Simulation summary

r2SCAN meta-GGA predicts that a (010)-oriented surface of M-GdNbO4 has an adsorption energy of whole CH4 in r2SCAN of -0.12 eV.